Q: What does transition-state theory on rev-vdW-DF2//r2SCAN+rVV10 give for the ligand transfer O* + WOF4 → O-WOF3* + F*, which hands F to a top Si atom (originally bonded to 4 O) on amorphous SiO2 bearing 1.4 free OH groups per nm² (periodic surface cell, 1.45 nm² in area) (remark: not checked against measurements; a higher saddle may lie on the way; one patch of a glass that a learned potential made; the site is in a strained three-membered ring; the surface is metastable, as it has a lower form)?
A: The lg(r/s⁻¹) per free surface site at 150 °C, starting from the gas at a pressure of 1 Torr is -0.7, the lg(r/s⁻¹) per free surface site at 250 °C, starting from the gas at a pressure of 1 Torr is -0.5, the lg(r/s⁻¹) per free surface site at 350 °C, starting from the gas at a pressure of 1 Torr is -0.3, the log10 of the rate constant (s⁻¹) from the adsorbed state at 150 °C is 3.6, the log10 of the rate constant (s⁻¹) from the adsorbed state at 250 °C is 5.4 and the log10 of the rate constant (s⁻¹) from the adsorbed state at 350 °C is 6.7.

Task: estimate the transition-state theory on HSE06-D3(BJ)//r2SCAN+rVV10 with a ωB97M-V cluster correction result for the etch step (*N)2SiCl2 + HF(g) → (*N)SiCl2F + *NH (HF breaking the Si-N back bond; once the site has reacted with 1 HCl; the site also has a dative bond to *NH2) on β-Si3N4(0001) with 6.0 Cl and 6.0 NH per nm² (1.50 nm² cell) (remark: r2SCAN+rVV10 missed its lab check on barriers; a barrierless path may exist; includes the relief of any strain from the step before).
Answer: log10 of the rate of passage through the TS in s⁻¹ per free site from the gas-phase reactant at 1 Torr and 25 °C -8.4, log10 of the rate of passage through the TS in s⁻¹ per free site from the gas-phase reactant at 1 Torr and 250 °C -3.9 and log10 of the rate of passage through the TS in s⁻¹ per free site from the gas-phase reactant at 1 Torr and 600 °C -1.4

Task: estimate the transition-state theory on r2SCAN+rVV10 result for the etch step CHF3(g) → CHF (on 1 Ni) + 2 F (each on 1 Al) (CHF3 breaking its C-F bond) on bare NiAl(110) (0.92 nm² cell) (remark: not checked against measurements; its electronic state is in doubt).
Answer: lg(r/s⁻¹) per free surface site at 25 °C, starting from the gas at a pressure of 1 Torr -10.0, lg(r/s⁻¹) per free surface site at 250 °C, starting from the gas at a pressure of 1 Torr -4.0, lg(r/s⁻¹) per free surface site at 600 °C, starting from the gas at a pressure of 1 Torr -0.5, log10 of the rate constant (s⁻¹) from the adsorbed state at 25 °C -2.6 and log10 of the rate constant (s⁻¹) from the adsorbed state at 250 °C 4.3

Task: estimate the transition-state theory on rev-vdW-DF2//r2SCAN+rVV10 result for the reaction Sb(CH3)3(g) → Sb(CH3)2* + CH3* (dissociative adsorption) at two atoms of one trimer (bare As and bare As) on clean GaAs (111)B substrate with the (2×2) surface structure (slab model with a 1.66 nm² lateral cell) (remark: r2SCAN+rVV10 missed its lab check on barriers; a lower path may exist).
Answer: log rate (base 10, s⁻¹ per free site) with the gas at 1 Torr as the initial state, at 400 °C -11.7, log rate (base 10, s⁻¹ per free site) with the gas at 1 Torr as the initial state, at 550 °C -9.0, log rate (base 10, s⁻¹ per free site) with the gas at 1 Torr as the initial state, at 700 °C -7.2, log10 of the rate constant in s⁻¹ from the adsorbed state at 400 °C -3.2, log10 of the rate constant in s⁻¹ from the adsorbed state at 550 °C 0.0 and log10 of the rate constant in s⁻¹ from the adsorbed state at 700 °C 2.1

Q: What does transition-state theory on HSE06-D3(BJ)//r2SCAN+rVV10 give for the etch step CH3F(g) → CH3 (on 1 S) + F (on 1 Zn) (CH3F breaking its C-F bond) on clean ZnS(110) in the B3 (zinc-blende) structure (periodic surface cell, 1.22 nm² in area) (remark: not checked against measurements)?
A: The lg(r/s⁻¹) per free surface site at 25 °C, starting from the gas at a pressure of 1 Torr is -13.7, the lg(r/s⁻¹) per free surface site at 250 °C, starting from the gas at a pressure of 1 Torr is -7.1, the lg(r/s⁻¹) per free surface site at 600 °C, starting from the gas at a pressure of 1 Torr is -3.3, the log10 of the rate constant (s⁻¹) from the adsorbed state at 25 °C is -9.9, the log10 of the rate constant (s⁻¹) from the adsorbed state at 250 °C is -0.9 and the log10 of the rate constant (s⁻¹) from the adsorbed state at 600 °C is 4.0.

Q: What does transition-state theory on r2SCAN+rVV10 give for the reaction O-TiCl3* + H2O → O-TiCl2(OH)* + HCl (co-reactant's ligand exchange; following O-H* + TiCl4 → O-TiCl3* + HCl; the grafted Ti is bonded to one O and two OH of the surface) on hydroxylated hexagonal La2O3(0001), with 10.0 OH per nm² (1.20 nm² cell) (remark: this method missed its lab check on barriers; the barrier may be largely the molecule's release from another site; the products lie above the transition state)?
A: The log rate (base 10, s⁻¹ per free site) with the gas at 1 Torr as the initial state, at 200 °C is 3.6, the log rate (base 10, s⁻¹ per free site) with the gas at 1 Torr as the initial state, at 300 °C is 3.5, the log rate (base 10, s⁻¹ per free site) with the gas at 1 Torr as the initial state, at 400 °C is 3.5, the log10 of the rate constant in s⁻¹ from the adsorbed state at 100 °C is 2.0, the log10 of the rate constant in s⁻¹ from the adsorbed state at 200 °C is 4.5 and the log10 of the rate constant in s⁻¹ from the adsorbed state at 300 °C is 6.2.

Q: What does transition-state theory on HSE06-D3(BJ)//r2SCAN+rVV10 give for the reaction H2S(g) → SH* + H* (dissociative adsorption) at the two atoms of one dimer (bare As and bare As) on InAs(001)-β2(2×4), clean (top-layer dimer, 2.96 nm² cell) (remark: r2SCAN+rVV10 missed its lab check on barriers; the saddle may be that of another motion)?
A: The log rate (base 10, s⁻¹ per free site) with the gas at 1 Torr as the initial state, at 400 °C is -2.5, the log rate (base 10, s⁻¹ per free site) with the gas at 1 Torr as the initial state, at 550 °C is -1.6, the log rate (base 10, s⁻¹ per free site) with the gas at 1 Torr as the initial state, at 700 °C is -0.9, the log10 of the rate constant in s⁻¹ from an intermediate at 400 °C is 0.8, the log10 of the rate constant in s⁻¹ from an intermediate at 550 °C is 2.9 and the log10 of the rate constant in s⁻¹ from an intermediate at 700 °C is 4.3.

Task: estimate the transition-state theory on rev-vdW-DF2//r2SCAN+rVV10 result for the reaction GeH4(g) → GeH3* + H* (dissociative adsorption) at the two atoms of one dimer (bare Si and bare Si) on otherwise H-covered 3C-SiC(001)-2×1 (slab model with a 1.52 nm² lateral cell) (remark: r2SCAN+rVV10 missed its lab check on barriers).
Answer: log rate (base 10, s⁻¹ per free site) with the gas at 1 Torr as the initial state, at 1100 °C 3.8, log rate (base 10, s⁻¹ per free site) with the gas at 1 Torr as the initial state, at 1350 °C 3.8, log rate (base 10, s⁻¹ per free site) with the gas at 1 Torr as the initial state, at 1600 °C 3.8 and log10 of the rate constant in s⁻¹ from the adsorbed state at 1100 °C 11.9

Task: estimate the transition-state theory on ωB97M-V//r2SCAN+rVV10 result for the reaction O-H* + ZnEt2 → O-ZnEt* + C2H6 (first ligand exchange) on Si0.5Ge0.5(100) with dimer Si sites terminated by OH and dimer Ge sites by H, in a side-to-side alternating pattern along the row (slab model with a 1.22 nm² lateral cell) (remark: r2SCAN+rVV10 missed its lab check on barriers; one random arrangement of the alloy).
Answer: log rate (base 10, s⁻¹ per free site) with the gas at 1 Torr as the initial state, at 100 °C -2.0, log rate (base 10, s⁻¹ per free site) with the gas at 1 Torr as the initial state, at 200 °C -1.7, log rate (base 10, s⁻¹ per free site) with the gas at 1 Torr as the initial state, at 300 °C -1.4, log rate (base 10, s⁻¹ per free site) with the gas at 1 Torr as the initial state, at 400 °C -1.2, log10 of the rate constant in s⁻¹ from the adsorbed state at 100 °C 0.6 and log10 of the rate constant in s⁻¹ from the adsorbed state at 200 °C 3.2

Q: What does transition-state theory on r2SCAN+rVV10 give for the reaction PH3(g) → PH2* + H* (dissociative adsorption; PH2 goes to the Al rest atom and H to the Al adatom) at an adatom and the nearest rest atom (bare Al and bare Al) on clean AlN(0001) (2×2) Al-adatom surface (simulation box cross-sectional area: 1.00 nm2) (remark: this method missed its lab check on barriers; a lower path may exist; one fragment hasn't reached its own site)?
A: The lg(r/s⁻¹) per vacant site for reaction from the gas phase at 1350 °C and 1 Torr is 4.6, the lg(r/s⁻¹) per vacant site for reaction from the gas phase at 1600 °C and 1 Torr is 4.4, the log10 of the rate constant (s⁻¹) for reaction from the adsorbed state at 1100 °C is 11.1, the log10 of the rate constant (s⁻¹) for reaction from the adsorbed state at 1350 °C is 11.4 and the log10 of the rate constant (s⁻¹) for reaction from the adsorbed state at 1600 °C is 11.7.

Q: What does transition-state theory on HSE06-D3(BJ)//r2SCAN+rVV10 give for the reaction NH3(g) + C2H5* → NH2* + C2H6(g) (exchange with a surface group; the molecule's H atom bonds to the surface group's C atom, and the rest of the molecule stays on the surface) at a surface Ga atom on H-passivated GaN(0001), except at the reaction site (H adatoms at 0.75 per surface atom, one of them on an adjacent Ga, 1.05 nm² cell) (remark: not checked against measurements; the barrier may be largely the molecule's release from another site)?
A: The log rate (base 10, s⁻¹ per free site) with the gas at 1 Torr as the initial state, at 700 °C is 3.8, the log rate (base 10, s⁻¹ per free site) with the gas at 1 Torr as the initial state, at 900 °C is 3.6, the log rate (base 10, s⁻¹ per free site) with the gas at 1 Torr as the initial state, at 1100 °C is 3.5, the log10 of the rate constant in s⁻¹ from the adsorbed state at 700 °C is 4.9, the log10 of the rate constant in s⁻¹ from the adsorbed state at 900 °C is 6.2 and the log10 of the rate constant in s⁻¹ from the adsorbed state at 1100 °C is 7.2.

Q: What does transition-state theory on HSE06-D3(BJ)//r2SCAN+rVV10 give for the reaction GaCl(g) + H* → GaHCl* (insertion in a surface bond) at a surface In atom on H/InN(0001) (H adatoms at 0.75 per surface atom, 1.30 nm² cell) (remark: not checked against measurements)?
A: The log rate (base 10, s⁻¹ per free site) with the gas at 1 Torr as the initial state, at 700 °C is 4.4, the log10 of the rate constant in s⁻¹ from the adsorbed state at 400 °C is 2.6, the log10 of the rate constant in s⁻¹ from the adsorbed state at 550 °C is 4.4 and the log10 of the rate constant in s⁻¹ from the adsorbed state at 700 °C is 5.7.

Task: estimate the transition-state theory on r2SCAN+rVV10 result for the reaction O-AlMeCl* + H2O → O-AlCl(OH)* + CH4 (co-reactant's ligand exchange; following O-H* + AlMe2Cl → O-AlMeCl* + CH4; the grafted Al is bonded to two O and one OH of the surface) on (001) surface of monoclinic ZrO2, hydroxylated with 7.5 bridging OH per nm² (simulation box cross-sectional area: 1.07 nm2) (remark: this method missed its lab check on barriers; a higher saddle may lie on the way; the barrier may be largely the molecule's release from another site).
Answer: lg(r/s⁻¹) per vacant site for reaction from the gas phase at 200 °C and 1 Torr 1.9, lg(r/s⁻¹) per vacant site for reaction from the gas phase at 300 °C and 1 Torr 2.0, lg(r/s⁻¹) per vacant site for reaction from the gas phase at 400 °C and 1 Torr 2.0, log10 of the rate constant (s⁻¹) for reaction from the adsorbed state at 100 °C -0.5, log10 of the rate constant (s⁻¹) for reaction from the adsorbed state at 200 °C 2.3 and log10 of the rate constant (s⁻¹) for reaction from the adsorbed state at 300 °C 4.1

Q: What does transition-state theory on HSE06-D3(BJ)//r2SCAN+rVV10 give for the reaction Si-H* + TaF5 → Si-TaF4* + HF (ligand exchange on a hydrogen-ended surface) on Si(100)-(2×1) with a monolayer of hydrogen (one H on every dimerized Si) (simulation box cross-sectional area: 1.18 nm2) (remark: not checked against measurements)?
A: The lg(r/s⁻¹) per vacant site for reaction from the gas phase at 100 °C and 1 Torr is -12.8, the lg(r/s⁻¹) per vacant site for reaction from the gas phase at 200 °C and 1 Torr is -9.8, the lg(r/s⁻¹) per vacant site for reaction from the gas phase at 300 °C and 1 Torr is -7.8, the lg(r/s⁻¹) per vacant site for reaction from the gas phase at 400 °C and 1 Torr is -6.3, the log10 of the rate constant (s⁻¹) for reaction from the adsorbed state at 100 °C is -9.0 and the log10 of the rate constant (s⁻¹) for reaction from the adsorbed state at 200 °C is -4.3.

Q: What does transition-state theory on rev-vdW-DF2//r2SCAN+rVV10 give for the etch step HF(g) → F (on 1 Ga) + H (on 1 Sb) (HF splitting its H-F bond, starting over Ga and Sb) on bare GaSb(110) (1.58 nm² cell) (remark: not checked against measurements)?
A: The log10 of the rate of passage through the TS in s⁻¹ per free site from the gas-phase reactant at 1 Torr and 25 °C is 4.1, the log10 of the rate of passage through the TS in s⁻¹ per free site from the gas-phase reactant at 1 Torr and 250 °C is 3.5, the log10 of the rate of passage through the TS in s⁻¹ per free site from the gas-phase reactant at 1 Torr and 600 °C is 3.4, the log10 of the rate constant in s⁻¹ for reaction from the adsorbed state at 25 °C is 7.1, the log10 of the rate constant in s⁻¹ for reaction from the adsorbed state at 250 °C is 9.2 and the log10 of the rate constant in s⁻¹ for reaction from the adsorbed state at 600 °C is 10.4.

Q: What does transition-state theory on HSE06-D3(BJ)//r2SCAN+rVV10 with a ωB97M-V cluster correction give for the reaction SiCl4(g) → SiCl3* + Cl* (dissociative adsorption; SiCl3 goes to the Ge atom and Cl to the Sn atom) at neighbouring atoms of two dimers in one row (bare Ge and bare Sn) on otherwise H-covered Ge(001)-2×1 (2.56 nm² cell) (remark: r2SCAN+rVV10 missed its lab check on barriers; a lower path may exist)?
A: The log rate (base 10, s⁻¹ per free site) with the gas at 1 Torr as the initial state, at 300 °C is 0.2, the log rate (base 10, s⁻¹ per free site) with the gas at 1 Torr as the initial state, at 400 °C is 0.4, the log rate (base 10, s⁻¹ per free site) with the gas at 1 Torr as the initial state, at 500 °C is 0.6, the log10 of the rate constant in s⁻¹ from the adsorbed state at 300 °C is 6.2, the log10 of the rate constant in s⁻¹ from the adsorbed state at 400 °C is 7.1 and the log10 of the rate constant in s⁻¹ from the adsorbed state at 500 °C is 7.7.

Task: estimate the transition-state theory on rev-vdW-DF2//r2SCAN+rVV10 result for the reaction TiCl4 → TiCl3* + Cl* (dissociative adsorption) on monolayer MoS2, with one top S in 16 missing (slab model with a 1.40 nm² lateral cell) (remark: r2SCAN+rVV10 missed its lab check on barriers; a spin crossing wasn't calculated; its electronic state is in doubt; the saddle may be that of another motion).
Answer: log rate (base 10, s⁻¹ per free site) with the gas at 1 Torr as the initial state, at 100 °C -6.4, log rate (base 10, s⁻¹ per free site) with the gas at 1 Torr as the initial state, at 200 °C -4.9, log rate (base 10, s⁻¹ per free site) with the gas at 1 Torr as the initial state, at 300 °C -3.9, log rate (base 10, s⁻¹ per free site) with the gas at 1 Torr as the initial state, at 400 °C -3.2, log10 of the rate constant in s⁻¹ from the adsorbed state at 100 °C -0.6 and log10 of the rate constant in s⁻¹ from the adsorbed state at 200 °C 1.9

Q: What does transition-state theory on HSE06-D3(BJ)//r2SCAN+rVV10 give for the etch step (*C)2(*CH)CH + HF(g) → (*C)2CHF + *CH2 (HF breaking the C-C dimer bond) on (2×1)-reconstructed diamond(100), dimer atoms each terminated by one H (simulation box with 1.01 nm² in-plane area) (remark: r2SCAN+rVV10 missed its lab check on barriers)?
A: The log10 of the rate of passage through the TS in s⁻¹ per free site from the gas-phase reactant at 1 Torr and 25 °C is -44.6, the log10 of the rate of passage through the TS in s⁻¹ per free site from the gas-phase reactant at 1 Torr and 250 °C is -23.9, the log10 of the rate of passage through the TS in s⁻¹ per free site from the gas-phase reactant at 1 Torr and 600 °C is -12.8 and the log10 of the rate constant in s⁻¹ for reaction from the adsorbed state at 25 °C is -38.1.

Q: What does transition-state theory on rev-vdW-DF2//r2SCAN+rVV10 give for the reaction H2 → H* + H* (dissociative adsorption) on clean copper (100) surface (slab model with a 1.01 nm² lateral cell) (remark: r2SCAN+rVV10 missed its lab check on barriers)?
A: The log rate (base 10, s⁻¹ per free site) with the gas at 1 Torr as the initial state, at 100 °C is -1.2, the log rate (base 10, s⁻¹ per free site) with the gas at 1 Torr as the initial state, at 200 °C is -0.1, the log rate (base 10, s⁻¹ per free site) with the gas at 1 Torr as the initial state, at 300 °C is 0.7 and the log rate (base 10, s⁻¹ per free site) with the gas at 1 Torr as the initial state, at 400 °C is 1.2.

Task: estimate the transition-state theory on HSE06-D3(BJ)//r2SCAN+rVV10 result for the ligand transfer F* + SiHCl(CH3)2 → Cl* + SiHF(CH3)2, which hands Cl to a top Ga atom (originally bonded to 5 F) on amorphous GaF3 (1.39 nm² cell) (remark: r2SCAN+rVV10 missed its lab check on barriers; one site of one small amorphous model).
Answer: lg(r/s⁻¹) per free surface site at 150 °C, starting from the gas at a pressure of 1 Torr 2.8, lg(r/s⁻¹) per free surface site at 250 °C, starting from the gas at a pressure of 1 Torr 2.3, lg(r/s⁻¹) per free surface site at 350 °C, starting from the gas at a pressure of 1 Torr 2.0, log10 of the rate constant (s⁻¹) from the adsorbed state at 150 °C 9.2, log10 of the rate constant (s⁻¹) from the adsorbed state at 250 °C 9.8 and log10 of the rate constant (s⁻¹) from the adsorbed state at 350 °C 10.2

Task: estimate the transition-state theory on rev-vdW-DF2//r2SCAN+rVV10 result for the etch step F2(g) → F (on a further Ge and a further Ge) + F (on the site's neighbour Ge), with the surface's Ge-Ge parted (the first reaction of F2 near the Ge-Ge back bond of (*Ge)2(*GeF)GeF) on Ge(100)(2×1) with two F atoms per dimer (one on each Ge) (simulation box with 1.28 nm² in-plane area) (remark: r2SCAN+rVV10 missed its lab check on barriers; another bond may react more easily).
Answer: log10 of the rate of passage through the TS in s⁻¹ per free site from the gas-phase reactant at 1 Torr and 250 °C 4.6 and log10 of the rate of passage through the TS in s⁻¹ per free site from the gas-phase reactant at 1 Torr and 600 °C 4.2

Task: estimate the transition-state theory on r2SCAN+rVV10 result for the etch step CF4(g) → CF3 (on 1 O) + F (on 1 Sn) (CF4 breaking its C-F bond) on bare (110) surface of rutile SnO2 (simulation box with 1.29 nm² in-plane area) (remark: not checked against measurements; sensitive to the slab's thickness).
Answer: log10 of the rate of passage through the TS in s⁻¹ per free site from the gas-phase reactant at 1 Torr and 25 °C -21.6, log10 of the rate of passage through the TS in s⁻¹ per free site from the gas-phase reactant at 1 Torr and 250 °C -11.3, log10 of the rate of passage through the TS in s⁻¹ per free site from the gas-phase reactant at 1 Torr and 600 °C -5.7, log10 of the rate constant in s⁻¹ for reaction from the adsorbed state at 25 °C -18.7, log10 of the rate constant in s⁻¹ for reaction from the adsorbed state at 250 °C -5.5 and log10 of the rate constant in s⁻¹ for reaction from the adsorbed state at 600 °C 1.6

Q: What does transition-state theory on rev-vdW-DF2//r2SCAN+rVV10 give for the reaction H2(g) + Cl* → H* + HCl(g) (exchange with a surface group; the molecule's H atom bonds to the surface group's Cl atom, and the rest of the molecule stays on the surface) at a surface Ga atom on otherwise clean GaP(001)-2×4, mixed-dimer model (with H bonded to a neighboring P, cell area 2.36 nm²) (remark: not checked against measurements)?
A: The lg(r/s⁻¹) per vacant site for reaction from the gas phase at 400 °C and 1 Torr is -5.1, the lg(r/s⁻¹) per vacant site for reaction from the gas phase at 550 °C and 1 Torr is -3.5 and the lg(r/s⁻¹) per vacant site for reaction from the gas phase at 700 °C and 1 Torr is -2.5.

Task: estimate the transition-state theory on r2SCAN+rVV10 result for the reaction AsH3(g) → AsH2* + H* (dissociative adsorption; AsH2 goes to the Ge atom and H to the P atom) at the two atoms of one dimer (bare Ge and bare P) on clean Ge(001)-(2×1) (slab model with a 2.56 nm² lateral cell) (remark: this method missed its lab check on barriers).
Answer: log rate (base 10, s⁻¹ per free site) with the gas at 1 Torr as the initial state, at 300 °C 2.1, log rate (base 10, s⁻¹ per free site) with the gas at 1 Torr as the initial state, at 400 °C 2.1 and log rate (base 10, s⁻¹ per free site) with the gas at 1 Torr as the initial state, at 500 °C 2.2